According to TASK, extra O atom at an interstitial site near the amorphous SiO2/amorphous InGaZnO4 interface (depth 4.7 Å in a-InGaZnO4 from interface 1, coordination: 1 In + 1 O + 1 Zn (q = +2), 1 Ga + 1 In + 1 Zn (q = -2)) (remark: one site in one model; a metastable level in HSE06; the glass itself may hold the carrier; not converged with the cell's size; the same calculation in HSE06 missed its lab check) has a transition level above valence band of amorphous InGaZnO4 (-1/-2) of 0.52 eV.

According to TASK, extra F atom at an interstitial site near the amorphous Al2O3/amorphous InGaZnO4 interface (distance to interface 1 = 0.2 Å, in a-Al2O3, CN(Al) = 2 at q = +1, CN(Al) = 3 at q = -1) (remark: one site in one model; one charge is only metastable; the glass itself may hold the carrier; includes a wider rearrangement of the stack; the same calculation in HSE06 missed its lab check) has a transition level above valence band of amorphous InGaZnO4 (0/-1) of -0.14 eV.

According to TASK, extra O atom at an interstitial site near the amorphous HfO2/amorphous InGaZnO4 interface (in a-InGaZnO4 0.7 Å from interface 2, nearest neighbours 1 Hf + 1 In + 1 O when q = +1, 2 Hf + 1 In when q = -2) (remark: one site in one model; the glass itself may hold the carrier; the defect moves or rebonds away from this site; the same calculation in HSE06 missed its lab check) has a transition level above valence band of amorphous InGaZnO4 (0/-2) of 1.67 eV.